DFT results

ZrVTe3S5 [P1] by DFT-PBEsol (remark: doubtful) => energy relative to the composition-weighted average of ZrVTe8 and ZrVS8 in their P422 forms 21.17 meV/atom